| compound | symmetry | case | method | remark | largest spin moment on one atom [μB] |
|---|---|---|---|---|---|
| (0 1 0) monoclinic La2MnNiO6 surface | - | 5.4 Å thick film | GGA-PBEsol | - | 2.610 |
| orthorhombic Ni1 O4 Te1 | No. 74 | - | TASK | not the ground state | 1.666 |